DFT results

Formula	Symmetry	Case	Method	Result
CaZnOS	P63mc	Sn on Ca's site	the study of a defect (r2SCAN, along one configuration coordinate)	full width at half maximum of the defect emission at 300 K 0.52 eV; Huang-Rhys factor of the defect 13.7
Sn5W8O22	P6_3/m	point defect Mo_W	the study of a defect (r2SCAN, along one configuration coordinate)	full width at half maximum of the defect emission at 300 K 0.46 eV; Huang-Rhys factor of the defect 7.0
Ag2MgSiTe4	I-42m	point defect Fe_Si	the study of a defect (r2SCAN+rVV10, along one configuration coordinate)	full width at half maximum of the defect emission at 300 K 0.13 eV
AgHg2InS4	Cm	V on In's site	the study of a defect (r2SCAN+rVV10, along one configuration coordinate)	full width at half maximum of the defect emission at 300 K 0.25 eV; Huang-Rhys factor of the defect 8.4
Ag2CdSnSe2S2	C2	point defect N_S	the study of a defect (r2SCAN+rVV10, along one configuration coordinate)	full width at half maximum of the defect emission at 300 K 0.25 eV; Huang-Rhys factor of the defect 7.8
Mg2TeSe	R3m	point defect Bi_Se	the study of a defect (r2SCAN+rVV10, along one configuration coordinate)	full width at half maximum of the defect emission at 300 K 0.36 eV; Huang-Rhys factor of the defect 15.6
Mg2HgSe3	Cc	point defect Sb_Se	the study of a defect (r2SCAN+rVV10, along one configuration coordinate)	full width at half maximum of the defect emission at 300 K 0.36 eV; Huang-Rhys factor of the defect 16.6
Hf2(CN2)N2	P-3m1	point defect Pt_Hf	the study of a defect (r2SCAN, along one configuration coordinate)	full width at half maximum of the defect emission at 300 K 0.65 eV; Huang-Rhys factor of the defect 119.0